Crystal	Space group	System	Method	Remark	Result
2H delafossite YCuO2	-	-	DFT-r2SCAN	-	ΔE_f -2.60 eV atom⁻¹
HfTiSnS6	R3	-	rVV10	doubtful: the gap is so narrow that the bands may be inverted	effective mass of electrons 0.86 m₀
InTeS2	R-3m	(10-10) surface, 6.5 Å film	DFT-PBEsol	doubtful: the reference from which the result counts may be unsound	E_surf 0.39 J m-2
Na3CrO4(100) surface	I-42m	7.5 Å film	DFT-HSE06	-	electron affinity (EA) 4.06 eV
Co4NiCu	P3m1	-	DFT-r2SCAN	-	electronic density of states near the Fermi level (within about 0.4 eV) 0.706 states/eV per atom; spin polarization near E_F -61.80 %; largest on-site spin moment 1.889 Bohr magnetons
magnesium tetraphosphide (MgP4)	P-1	lead dopant on a phosphorus site (4-fold site), 1 in 24	DFT-r2SCAN	-	lattice parameter along the a axis 5.152 Å; lattice constant b 5.229 Å; cell parameter along the c axis 7.635 Å; doped-site bond distance d_avg, averaged over the 2 nearest neighbours 2.622 Å; atomic volume change ΔΩ/Ω_0 2.994 %
HgGaTeI	P3m1	two-dimensional (2D) nanosheet, 2 layers	HSE06+D3	-	calculated band-gap energy 1.68 eV
CsRbO(11-20) surface	R3m	6.2 Å film	MGGAC	-	IP 2.17 eV
YAuGa6	P4/mmm	neutral missing gold atom, 32-atom cell, from the pure elements	DFT-PBEsol	-	formation energy E_f 0.82 eV
ordered Sn0.375Ge0.3125Si0.3125	P3m1	gallium dopant on a germanium site (site 3 of 5), 1 in 15	DFT-r2SCAN	-	lattice parameter along the a axis 4.183 Å; cell parameter along the c axis 27.68 Å; doped-site bond distance d_avg, averaged over the 4 nearest neighbours 2.589 Å; atomic volume change ΔΩ/Ω_0 -0.132 %
SrRhGa6	P4/mmm	neutral Sr vacancy, 32-atom cell	PBEsol+DMFT	-	maximum dynamically screened moment of a d shell in the paramagnetic state 0.031 Bohr magnetons; maximum equal-time d-shell moment 1.123 Bohr magnetons
Ca4In8O15N	P1	-	DFT-r2SCAN	-	largest on-site spin moment 0.522 Bohr magnetons
Cu3AsS4	P-43m	tellurium dopant on a copper site, 1 in 12	DFT-PBEsol	-	substitutional energy 2.43 eV
SnGeS2Se2	P222	-	rVV10	-	harmonic average of the effective mass of holes over crystal directions 2.612 m₀; ω_max(Γ) of the simulation cell 379.1 cm-1; E_mix (ref. SnSSe and GeSSe, both Pccm) 2.111 meV/atom
Nb5Si4	P6_3/mcm	neutral missing niobium atom (7-fold site), 36-atom cell	DFT-PBEsol	-	electronic density of states near the Fermi level (within about 0.4 eV) 0.515 states/eV per atom
TiAl5	Cmmm	-	DFT (LDA)	-	electronic density of states near the Fermi level (within about 0.4 eV) 0.593 states/eV per atom
NaSe	P63/mmc	(11-20) surface, 7.0 Å film	DFT-HSE06	-	electron affinity (EA) 3.13 eV
RhTeBr	-	sulfur dopant on a bromine site in a sheet, 1 in 12	DFT-HSE06	-	electron affinity (EA) 4.96 eV
Ti3Rh2Pt2(001) surface	C2/m	18.8 Å film	SG4	-	workfunction 4.34 eV
WMo2Ru5	Fmm2	neutral molybdenum-on-tungsten antisite defect, 32-atom cell, from the pure elements	r2SCAN+SOC	doubtful: it includes the strain energy of another functional's geometry	formation energy E_f 0.01 eV
CaMg2Ti2O7	Imm2	neutral titanium self-interstitial, 24-atom cell, from the pure elements	DFT-r2SCAN	-	formation energy E_f 1.13 eV
FeCoPt2O6	Cmmm	-	DFT-r2SCAN	-	spin polarization near E_F -94.81 %; largest on-site spin moment 3.871 Bohr magnetons
Pt6ZnSb	P4/mmm	silver dopant on a platinum site (next to 8 Pt, 2 Sb and 2 Zn), 1 in 24	DFT-PBEsol	-	electronic density of states near the Fermi level (within about 0.4 eV) 0.456 states/eV per atom
PdFe3CuNi2	P1	-	DFT-HSE06	doubtful: it includes the strain energy of another functional's geometry	E_mix (ref. PdCu4Ni2 and PdFe4Ni2, both P-1) -32.04 meV/atom
MnAlSi	I4mm	germanium dopant on a silicon site, 1 in 16	DFT-HSE06	-	calculated largest E_g near the Fermi energy 1.997 eV; calculated HOMO-LUMO energy gap ΔE_HL 1.997 eV
ZrAuIn	P6_3/mmc	neutral zirconium-on-gold antisite defect, 36-atom cell	mBEEF	-	electronic density of states near the Fermi level (within about 0.4 eV) 0.503 states/eV per atom
Mg2ZnS2Se(110) surface	Cmc2_1	18.0 Å film	DFT-r2SCAN	-	calculated minimum direct band gap 3.482 eV
Ba8Ca	I4/mmm	(100) surface, 19.1 Å film	DFT-PBEsol	-	workfunction 2.43 eV
ZrAuGe2	P4/nmm	(101) surface, 14.4 Å film	DFT-HSE06	-	calculated band-gap energy 0.00 eV
MgY2Zn2Cd2	C2/m	-	DFT (LDA)	doubtful: it includes the strain energy of another functional's geometry	ΔE_f -0.32 eV atom⁻¹
Y3Pt8Cu	Cm	neutral missing platinum atom (site 3 of 4), 36-atom cell, from the pure elements	MS-PBEl	doubtful: it includes the strain energy of another functional's geometry	formation energy E_f 2.46 eV
ordered AlP0.875As0.125	Amm2	lead dopant on an aluminum site (site 6 of 6), 1 in 16	DFT-HSE06	-	calculated largest E_g near the Fermi energy 1.254 eV; calculated HOMO-LUMO energy gap ΔE_HL 0.000 eV